Calculated properties

When the surface reaction AlCl(ads) → Al(ads) + Cl(ads) on Mo(321) is calculated with optB88-vdW//rev-vdW-DF2 (remark: this method puts whole depositions too far uphill), the reaction energy (each species adsorbed separately) is -0.49 eV.
We ran HSE06-D3(BJ)//r2SCAN+rVV10 on the ligand transfer O* + Hhfac → O-H* + hfac*, which hands hfac to a top Mg atom (originally bonded to 5 O) on bare (100) facet of MgO (surface area of 1.41 nm² per cell) (remark: not checked against measurements) and found that its reaction energy (from the separated reactants to the product) is -2.12 eV.
When the reaction CNH2* → NH2* + C* on Si-terminated TiSi(210) (axes b < c < a) is calculated with optB88-vdW//rev-vdW-DF2 (remark: not checked against measurements; the surface itself rearranges), the reaction energy (each species adsorbed separately) is 0.12 eV.
We ran r2SCAN on r2SCAN+rVV10 geometries on the reaction Si-O + HF → Si-F + H-O of one molecule with one Si-O bond in organosilicate glass (SiCOH) with CH2 as a quarter of its bridges (modelled as Si32C16O48H32) (at one 1.62 Å bond picked for a low product, with the attacked Si bonded to 4 O, and the leaving O to 2 Si at an angle of 162° to the bond) (remark: the same calculation in r2SCAN+rVV10 missed its lab check on reaction energies; the glass is a bond-switching model) and found that its reaction energy (from the free gas and the empty glass, negative if favourable) is -0.51 eV.
We ran rev-vdW-DF2 on r2SCAN+rVV10 geometries on the reaction Si-C + H2 → Si-H + H-C of one molecule with one Si-C bond in SiOCN glass (H atomic fraction 11%, model stoichiometry Si40O40N18C10H14) (lowest value found among bonds of this type) (remark: the same calculation in r2SCAN+rVV10 missed its lab check on reaction energies; the glass is a bond-switching model) and found that its reaction energy (from the free gas and the empty glass, negative if favourable) is -1.68 eV.
When the reaction O-H* + SiMe2(C2H4CF3)(NMe2) → O-SiMe2(C2H4CF3)* + HNMe2 (SiMe2(C2H4CF3)(NMe2) = (dimethylamino)dimethyl(3,3,3-trifluoropropyl)silane) on amorphous SiO2 with 4.1 OH per nm² (1.45 nm² cell) is calculated with rev-vdW-DF2//r2SCAN+rVV10 (remark: not checked against measurements; one patch of a glass that a learned potential made; the slab has a lower form), the reaction energy (from the separated reactants to the adsorbed products) is -1.46 eV, the reaction energy (from the separated reactants to the separated products) is -1.03 eV and the desorption energy of the gaseous product is 0.43 eV.
We ran RPBE//rev-vdW-DF2 on WOF4* + SiI3* -> WOF3* + SiFI3* on Si-terminated tetragonal WSi2 (112) (remark: this method puts whole depositions too far uphill) and found that its reaction energy (each species adsorbed separately) is -0.36 eV.
We ran rev-vdW-DF2 on the reaction CuCl* + Si* → Cu* + SiCl* on Cu(111) (remark: this method puts whole depositions too far uphill) and found that its reaction energy (each species adsorbed separately) is -0.20 eV.
When the decomposition of chemisorbed or physisorbed Ti(NH2)Br2 to surface-bound Ti(NH)Br2 and H on N/Ti-terminated TiN(100) is calculated with rev-vdW-DF2 (remark: this method puts whole depositions too far uphill), the reaction energy (each species adsorbed separately) is 0.41 eV.
We ran optB88-vdW//rev-vdW-DF2 on the reaction cyclo[CH(O)CHCHCHCHCH]* → cyclo[CCHCH(O)CHCHCH]* + H* on Ru(10-15) (remark: not checked against measurements) and found that its reaction energy (each species adsorbed separately) is 0.08 eV.
We ran optB88-vdW//rev-vdW-DF2 on the surface reaction Rh(CH3)(CO)2(ads) + H(ads) → Rh(CO)2(ads) + CH4(ads) on Rh(211) (remark: this method puts whole depositions too far uphill) and found that its reaction energy (each species adsorbed separately) is -0.06 eV.
When CH3C(CH2)NC(CH3)NC(CH2)CH3(ads) → CH3C(CH2)NC(CH3)NC(CH2)CH2(ads) + H(ads) on Ni-terminated δ-Ni2Si(100) (axes b < a < c) is calculated with RPBE//rev-vdW-DF2 (remark: not checked against measurements), the reaction energy (each species adsorbed separately) is 0.41 eV.
We ran r2SCAN+rVV10 on the reaction O-[C4H11Si]* + MoCl5 → O-MoCl4* + [C4H11Si]Cl at a full inhibitor layer of butylsilane (bound by SiH3(nBu) + H* → SiC4H11* + H2; 2.7 per nm²) on amorphous Al2O3 with 7.2 OH per 100 Å² of surface (A = 1.11 nm² per cell) (remark: not checked against measurements; one patch of a glass that a learned potential made; the slab has a lower form) and found that its reaction energy (from the separated reactants to the adsorbed products) is -0.94 eV.
We ran rev-vdW-DF2 on the reaction acac* + CH3OH* → Hacac* + CH3O* on Pt(111) (Hacac: acetylacetone (enol), acac: acetylacetonate) (remark: not checked against measurements) and found that its reaction energy (each species adsorbed separately) is 0.20 eV.
We ran RPBE//rev-vdW-DF2 on the formation of Mo(NH2)* and Cl* from Mo(NH2)Cl* on the Mo/N-terminated β-Mo2N(001) slab (remark: this method puts whole depositions too far uphill; the program warned about an electronic state) and found that its reaction energy (each species adsorbed separately) is 0.84 eV.
We ran rev-vdW-DF2 on the formation of CH3CH(CH3)CH3* and TaCl4* from Ta(CH3CH(CH2)CH3)Cl4* and H* on the Al termination of Al3Ta(110) (remark: this method puts whole depositions too far uphill; the program warned about an electronic state) and found that its reaction energy (each species adsorbed separately) is -1.60 eV.
When the reaction CH3CCH* → CH3CC* + H* on Si-terminated CoSi2(111) is calculated with rev-vdW-DF2 (remark: not checked against measurements), the reaction energy (each species adsorbed separately) is 0.81 eV.
We ran RPBE//r2SCAN+rVV10 on the etch step *IrF4 + *F → IrF5(g) (the Ir is an adatom, and takes F from the terrace) on F-covered Ir(111) (1.0 F atoms per nm² on the terrace) (surface area of 1.02 nm² per cell) (remark: not checked against measurements) and found that its reaction energy (to the adsorbed product in its lowest form found) is 0.13 eV.
We ran rev-vdW-DF2 on the surface reaction CoCl2(ads) + B(ads) → CoCl(ads) + BCl(ads) on Co(0001) (remark: this method puts whole depositions too far uphill) and found that its reaction energy (each species adsorbed separately) is -0.17 eV.
When the reaction CH3* → CH2* + H* (decomposition of an adsorbed fragment; the group's H moves to a surface N atom that is three or more bonds from its site, and its C atom bonds to a surface Ga atom that is two bonds from its site) at two bonded surface atoms (Ga-CH3 and N-H) on otherwise unpassivated GaN(11-20) surface (A = 1.14 nm² per surface cell) is calculated with HSE06-D3(BJ)//r2SCAN+rVV10 (remark: not checked against measurements), the reaction energy is 1.60 eV and the reaction energy (to the product, at the best site found) is 0.47 eV.
When the reaction Cl* + H* → HCl(g) (recombinative desorption; both atoms leave one Si atom) with both atoms from the first of two neighbouring top atoms that aren't dimerised (SiH-Cl and SiH-H) on otherwise H-covered Si(001)-2×1, strained by +1.5% in its plane (2.44 nm² cell) is calculated with RPBE//r2SCAN+rVV10 (remark: not checked against measurements), the reaction energy (to the separated products) is 1.91 eV, the reaction energy (to the adsorbed products, before desorption) is 1.88 eV and the desorption energy of the gaseous product is 0.03 eV.
We ran optB88-vdW//rev-vdW-DF2 on the reaction CNH2* → CNH* + H* on Si-terminated hexagonal MoSi2(10-11) (remark: not checked against measurements) and found that its reaction energy (each species adsorbed separately) is -0.29 eV.
We ran RPBE//rev-vdW-DF2 on the reaction H2* + Br* → HBr* + H* on Al-terminated γ-TiAl(110) (remark: not checked against measurements) and found that its reaction energy (each species adsorbed separately) is 0.72 eV.
We ran HSE06-D3(BJ)//r2SCAN+rVV10 on the reaction WCl5 → WCl5* (in which the surface's Si-N bond parts) on NH2/NH-terminated amorphous Si3N4 (4.3 NH2/nm², 4.3 NH/nm²) (A = 1.16 nm² per cell) (remark: not checked against measurements; its edge-sharing tetrahedra may be unusually reactive; one patch of a glass that a learned potential made; the slab has a lower form) and found that its reaction energy (from the separated reactants to the adsorbed products) is -1.89 eV.
We ran rev-vdW-DF2//r2SCAN+rVV10 on the reaction Hf(OiPr)4 → Hf(OiPr)3* + OiPr* (with further changes of bonds; Hf(OiPr)4 = tetraisopropoxohafnium) on bare C54-phase TiSi2(001) (A = 1.57 nm² per cell) (remark: not checked against measurements; other bonds change too; the slab has a lower form) and found that its reaction energy (from the separated reactants to the adsorbed products) is -3.64 eV.
We ran r2SCAN+rVV10//rev-vdW-DF2 on the reaction Ir(Me-amd)* → Ir* + Me-amd* on Al/Ir-terminated IrAl(110) (Me-amd: N,N'-dimethylacetamidinate) (remark: this method puts whole depositions too far uphill) and found that its reaction energy (each species adsorbed separately) is 0.09 eV.
When NiCl2(a) + Si(a) → NiCl(a) + SiCl(a) on NiSi2(111) (Si-terminated) is calculated with RPBE//rev-vdW-DF2 (remark: this method puts whole depositions too far uphill), the reaction energy (each species adsorbed separately) is -0.42 eV.
We ran r2SCAN+rVV10//rev-vdW-DF2 on Al(N(CH3)2)Br* → AlBr* + N(CH3)2* on the Al/Sc-terminated Al3Sc(111) surface (remark: this method puts whole depositions too far uphill) and found that its reaction energy (each species adsorbed separately) is 0.30 eV.
When the etch step (*Ge)GeCl3 → *GeCl + GeCl2(g) (GeCl2 leaving; once the site has reacted with 2 Cl2) on Ge(100)-(2×1) slab fully Cl-capped at the dimers, one Cl per dimer atom (surface area of 1.28 nm² per cell) is calculated with HSE06-D3(BJ)//r2SCAN+rVV10 (remark: r2SCAN+rVV10 missed its lab check on desorption; includes the strain of a crowded layer), the reaction energy (to the separated products) is 0.36 eV and the desorption energy of the gaseous product is 0.44 eV.
We ran RPBE//rev-vdW-DF2 on the reaction AlH2(CH3)* → AlH(CH3)* + H* on Al-terminated θ-CuAl2(001) (remark: this method puts whole depositions too far uphill) and found that its reaction energy (each species adsorbed separately) is 0.15 eV.
We ran r2SCAN+rVV10//rev-vdW-DF2 on the surface reaction CH3CH2CH* → CH3CH2C* + H* on the Si-terminated IrSi(011) surface (axes b < a < c) (remark: not checked against measurements) and found that its reaction energy (each species adsorbed separately) is 0.61 eV.
We ran r2SCAN+rVV10//rev-vdW-DF2 on Si3H8_ads → SiH3SiH2_ads + SiH3_ads on ScSi(010) (Sc/Si-term., c < a < b) (remark: not checked against measurements) and found that its reaction energy (each species adsorbed separately) is -0.57 eV.